{"formula": "vacant Mo site in free-standing monolayer 2H-MoS₂", "xc": "r2SCAN+rVV10", "remark": "such values missed their lab check", "transition level above valence band (-1/-2) [eV]": 1.94, "transition level below conduction band (-1/-2) [eV]": -0.17, "transition level relative to the vacuum level (-1/-2) [eV]": -4.22}
{"formula": "MgO", "sg": "Fm-3m", "case": "Na on Mg's site next to a vacancy of O, in its lowest form at each charge", "xc": "r²SCAN", "remark": "not checked against measurements", "transition level above valence band (+1/0) [eV]": 2.35, "pressure coefficient of the transition level's height above the valence band (+1/0) [meV/GPa]": -13, "pressure coefficient of the transition level's depth below the conduction band (+1/0) [meV/GPa]": 75}
{"formula": "W-site Os in free-standing 2H-WSe₂ single layer", "xc": "r2SCAN+rVV10+SOC", "remark": "such values missed their lab check", "transition level above valence band (0/-1) [eV]": 1.47, "transition level below conduction band (0/-1) [eV]": -0.06, "transition level relative to the vacuum level (0/-1) [eV]": -3.62}
{"formula": "intralayer interstitial W_i in free-standing Janus 2H WSSe monolayer", "xc": "HSE06", "remark": "the same atoms are lower as another defect; a charge between them is left out, and may be lower; such values missed their lab check", "transition level above valence band (0/-2) [eV]": 2.27, "transition level below conduction band (0/-2) [eV]": -0.03, "transition level relative to the vacuum level (0/-2) [eV]": -3.54}
{"formula": "zinc selenide", "case": "Se-site Ge", "xc": "DD-RSH-CAM", "transition level above valence band (+2/0) [eV]": 1.06, "transition level below conduction band (+2/0) [eV]": 2.02, "transition level above valence band (0/-1) [eV]": 1.82, "transition level below conduction band (0/-1) [eV]": 1.26, "transition level above valence band (-1/-2) [eV]": 2.45, "transition level below conduction band (-1/-2) [eV]": 0.63}
{"formula": "silicon", "case": "interstitial Sc, total magnetic moment 1 μB for q = +2 and 2 μB for q = +1", "measured": "Si (Fd-3m): defect level below the conduction band 0.5 eV (for Sc, double donor, interstitial)", "xc": "DD-r2SCAN", "remark": "the spin is unsure", "transition level above valence band (+2/+1) [eV]": 0.49, "transition level below conduction band (+2/+1) [eV]": 0.66}
{"formula": "additional ruthenium atom in an amorphous SiOCN matrix containing 11% hydrogen", "case": "mean over the most stable site of each cell", "xc": "PBEsol on r2SCAN geometries", "remark": "not checked against measurements; the glass is a bond-switching model; this method may prefer other sites; an electronic state is unsure", "transition level above valence band (+2/+1) [eV]": 0.16}
{"formula": "fluorine adatom on free-standing single-layer 1T-SnSe₂", "xc": "r2SCAN+rVV10+SOC", "remark": "the same atoms are lower as another defect; such values missed their lab check", "transition level above valence band (0/-1) [eV]": 0.77, "transition level below conduction band (0/-1) [eV]": 0.31, "transition level relative to the vacuum level (0/-1) [eV]": -5.52}
{"formula": "substitutional H on the S site in freestanding GaS monolayer", "xc": "r2SCAN+rVV10", "remark": "such values missed their lab check", "transition level above valence band (+1/0) [eV]": 1.27, "transition level below conduction band (+1/0) [eV]": 1.54, "transition level relative to the vacuum level (+1/0) [eV]": -5.23, "transition level above valence band (0/-1) [eV]": 1.68, "transition level below conduction band (0/-1) [eV]": 1.12, "transition level relative to the vacuum level (0/-1) [eV]": -4.81}
{"formula": "substitutional CH on the Se site in a freestanding 2H-MoSe₂ monolayer", "xc": "r2SCAN+rVV10", "remark": "a carrier spreads over the cell; such values missed their lab check", "transition level above valence band (0/-1) [eV]": 0.41, "transition level below conduction band (0/-1) [eV]": 1.16, "transition level relative to the vacuum level (0/-1) [eV]": -5.17}
{"formula": "bixbyite indium oxide", "case": "In-site Bi, at the 24d position, 6 × O at ⟨d⟩ = 2.19 Å", "xc": "HSE06", "remark": "spin-orbit coupling matters here, and is left out; a charge may not be stable; the host's gap may be too narrow", "transition level above valence band (+2/+1) [eV]": 1.66, "transition level below conduction band (+2/+1) [eV]": 0.95, "transition level above valence band (+1/0) [eV]": 1.75, "transition level below conduction band (+1/0) [eV]": 0.86}
{"formula": "α-Ga2O3", "sg": "R-3c", "case": "Ag on Ga's site", "xc": "HSE06", "remark": "less sure for a partly filled d or f shell; the host's gap may be too narrow", "transition level above valence band (-1/-2) [eV]": 3.12, "transition level below conduction band (-1/-2) [eV]": 1.51}